Simulation summary

* K4ZnP2 (R-3m): r2SCAN+rVV10 theoretical band gap 1.3 eV
* RbLaSe2 (R-3m): G0W0 with spin-orbit coupling theoretical band gap 3.5 eV
* RbLuSe2 (R-3m): G0W0 with spin-orbit coupling theoretical band gap 3.4 eV
* rubidium hexafluorohafnate (P-3m1): HSE06 theoretical band gap 9.7 eV
* KLiTe (P4/nmm): HSE06 theoretical band gap 3.3 eV
* Cs2GeF6 (P-3m1): r2SCAN theoretical band gap 7.3 eV
* KLuO2 (R-3m): HSE06 theoretical band gap 5.4 eV